Computed values

homogeneous gas reaction in which TiBr4 and SiH(CH3)3 swap ligands to yield TiHBr3 and SiBr(CH3)3 by ωB97M-V//ωB97X-D3(BJ) (remark: not checked against measurements) -> molar reaction enthalpy ΔrH at T = 298 K 49.3 kJ mol⁻¹, ΔG of reaction at 100 °C and 1 bar 41.6 kJ mol⁻¹, ΔG of reaction at 200 °C and 1 bar 39.0 kJ mol⁻¹, ΔG of reaction at 300 °C and 1 bar 36.2 kJ mol⁻¹, ΔG of reaction at 400 °C and 1 bar 33.3 kJ mol⁻¹
the gas-phase ligand exchange SiH2Cl2 + SiH2Cl2 → SiHCl3 + SiH3Cl by CCSD(T)//ωB97X-D3(BJ) (remark: not checked against measurements) -> molar reaction enthalpy ΔrH at T = 298 K 0.2 kJ mol⁻¹
gas-phase reaction Al(hfac)Cl2 → Al(hfac)Cl + Cl, hfac: hexafluoroacetylacetonate by ωB97M-V//PBE0-D3(BJ) (remark: not checked against measurements) -> enthalpy change for the reaction at 298 K 438.6 kJ mol⁻¹
gas-phase reaction AlH2(OiPr) → AlH + iPrOH by ωB97M(2)//PBE0-D3(BJ) (remark: not checked against measurements) -> ΔH(298 K) of reaction 251.1 kJ mol⁻¹
the gas-phase reaction CuCp + H2O → Cu(OH) + CpH by ωB97M-V//PBE0-D3(BJ) (remark: not checked against measurements) -> ΔH(298 K) of reaction 71.9 kJ mol⁻¹, free energy change ΔG for the reaction at 298 K, 1 bar 64 kJ mol⁻¹, free energy change ΔG for the reaction at 500 K, 1 bar 59 kJ mol⁻¹, free energy change ΔG for the reaction at 700 K, 1 bar 55 kJ mol⁻¹
vapor-phase oxidative addition (OA) step CuCl + NH3 → CuH(NH2)Cl by CCSD(T)//ωB97X-D3(BJ) (remark: the same calculation in ωB97M-V missed its lab check on transition metals' reaction enthalpies; a large T1 diagnostic; a species has a lower, rearranged form; a species is a high-lying triplet, not what would really form) -> molar reaction enthalpy ΔrH at T = 298 K 206.8 kJ mol⁻¹
gas-phase reaction GaMe2(nBu) → GaHMe2 + C4H8, C4H8: 1-butene by r2SCAN-D4//PBE0-D3(BJ) (remark: not checked against measurements) -> ΔH(298 K) of reaction 107.9 kJ mol⁻¹
the gas-phase reaction SiF(CH3)3 → C2H6 + SiFCH3 by RPBE//PBE0-D3(BJ) (remark: not checked against measurements) -> enthalpy change for the reaction at 298 K 216.2 kJ mol⁻¹
gas-phase reaction CH3NCNCH3 → CH3NCN + CH3 by r2SCAN+rVV10//PBE0-D3(BJ) -> enthalpy change for the reaction at 298 K 268.4 kJ mol⁻¹
vapor-phase reaction of the trimethylenemethane complex Ru(TMM)(CO)2 with NH3 yielding RuH(NH2)(TMM)(CO)2, tmm: trimethylenemethane by r2SCAN-D4//ωB97X-D3(BJ) (remark: the same calculation in ωB97M-V missed its lab check on transition metals' reaction enthalpies; a species has a lower, rearranged form) -> molar reaction enthalpy ΔrH at T = 298 K 70.6 kJ mol⁻¹
gas-phase reaction Ti(N(CH3)2)4 → TiH(N(CH3)2)3 + CH3NCH2 by rev-vdW-DF2//PBE0-D3(BJ) (remark: not checked against measurements) -> enthalpy change for the reaction at 298 K 185.3 kJ mol⁻¹
gas-phase conversion of TaBr5 to Ta(SiH3)Br4 via silylation by SiH4 with release of HBr by PBE0-D3(BJ)//ωB97X-D3(BJ) (remark: not checked against measurements) -> molar reaction enthalpy ΔrH at T = 298 K 106.8 kJ mol⁻¹
gas-phase reaction SiMe2Cl2 + NH3 → SiMe2Cl(NH2) + HCl by ωB97M-V//PBE0-D3(BJ) -> ΔH(298 K) of reaction 36.4 kJ mol⁻¹, free energy change ΔG for the reaction at 298 K, 1 bar 36 kJ mol⁻¹, free energy change ΔG for the reaction at 500 K, 1 bar 35 kJ mol⁻¹, free energy change ΔG for the reaction at 700 K, 1 bar 33 kJ mol⁻¹
gas-phase reaction BiEt3 + H2O → BiEt2(OH) + C2H6 by r2SCAN-D4//PBE0-D3(BJ) (remark: not checked against measurements) -> ΔH(298 K) of reaction -43.2 kJ mol⁻¹
gas-phase reaction MoCl5 + C6H5OH → Mo(OC6H5)Cl4 + HCl, second reactant: a molecular model of a phenolic hydroxyl; surface modeled: an oxidised carbon mask, or a resist by PW6B95-D3(BJ)//ωB97X-D3(BJ) (remark: not checked against measurements) -> molar reaction enthalpy ΔrH at T = 298 K -27.3 kJ mol⁻¹
gas-phase reaction SiH3N(C(CH3)(NCH3))(CH3) → CH3NC(CH3)NCH2 + SiH4 by RPBE//PBE0-D3(BJ) (remark: not checked against measurements) -> enthalpy change for the reaction at 298 K 126.9 kJ mol⁻¹